| formula | symmetry | theory | result |
|---|---|---|---|
| RbKLiAs (rubidium potassium lithium arsenide) | R3m, No. 160 | r²SCAN + spin-orbit coupling | valence spin splitting 0.00 meV; conduction spin splitting 0.00 meV; conduction spin splitting coefficient α 0.09 eV Å |
| RhPd3Si2 (rhodium palladium silicide) | Pmc21, No. 26 | r²SCAN | plasma frequency 3.22 eV; rms Fermi velocity 4.89 ×10⁵ m/s; resistivity times mean free path 25.1 ×10⁻¹⁶ Ω m²; lowest plasma frequency 2.19 eV; highest plasma frequency 3.96 eV; resistivity times mean free path along best axis 17.8 ×10⁻¹⁶ Ω m² |
| intermetallic Ba3Mg2Au4Ga2 | P-3m1, No. 164 | r²SCAN | formation energy -0.6 eV per atom |
| intermetallic ScPdIn2 | I4/mmm, No. 139 | r²SCAN | bulk modulus 84 GPa |
| Y2TaMnSi2 (yttrium tantalum manganese silicide) | P-4m2, No. 115 | r²SCAN | formation energy -0.6 eV per atom |
| Cu3Au12In | P4/mmm | r²SCAN | electrons per atom (filled shells, Cu 3d) 9.8; band centre from the Fermi level (filled shells, Cu 3d) -2.29 eV; electrons per atom (filled shells, Au 5d) 9.7; band centre from the Fermi level (filled shells, Au 5d) -4.66 eV; electrons per atom (filled shells, In 5s) 1.4; band centre from the Fermi level (filled shells, In 5s) -6.23 eV |
| RaGdF5 (radium gadolinium fluoride) | C2/c, No. 15 | r²SCAN | field gradient Vzz (Ra) 11.3 ×10²¹ V/m²; field gradient's asymmetry (Ra) 0.82; field gradient Vzz (Gd) 9.33 ×10²¹ V/m²; field gradient's asymmetry (Gd) 0.98; quadrupole coupling size (Gd) 286 MHz; highest NQR line (Gd) 165 MHz |
| NaGaCl4 (sodium gallium chloride) | P212121, No. 19 | r²SCAN+rVV10 | bulk modulus 17 GPa |
| SnGeOF2 | C2/m, No. 12 | r²SCAN+rVV10 | electron effective mass 1.20 electron masses |
| intermetallic Sr2Au3Ga2 | Cmcm, No. 63 | r²SCAN | unscreened plasma energy of free electrons 3.70 eV; least unscreened plasma energy over polarisations 3.40 eV; lowest plasmon 11.18 eV; plasmonic quality −ε1/ε2 at 633 nm 0.47; sunlight absorbed by an opaque piece 39 %; daylight through a 10 nm film 34 % |
| CaNi2O4 (calcium nickel oxide) | Pbcm, No. 57 | r²SCAN+U shifted to the HSE06 gap | refractive index at 589 nm (along a) 2.98; refractive index at 589 nm (along b) 3.09; refractive index at 589 nm (along c) 3.83 |
| NpHBr2 | P63/mmc, No. 194 | r²SCAN+rVV10 | band centre from the valence band top (filled shells, Br 4p) -3.81 eV |
| CuNi2S4 (copper nickel sulfide) | Fd-3m, No. 227 | r²SCAN | magnetic moment 0.1 μB per atom |
| CaSnSi4O10 | P4/ncc | r²SCAN | formation energy -2.8 eV per atom |
| Hf6In2N | Fm-3m | r²SCAN | nearest neighbours (Hf–N) 2.27 Å; nearest neighbours (Hf–In) 3.14 Å |
| LiNa2AsBr6 | R3, No. 146 | r²SCAN+rVV10 | energy above hull 37 meV/atom; cohesive energy 2.81 eV/atom; density 3.60 g/cm³ |